Simulation summary

r2SCAN+rVV10 predicts that Mo3Si4O8S6 in P-62m has a shear modulus μ of 35 GPa and a modulus of elasticity of 90 GPa.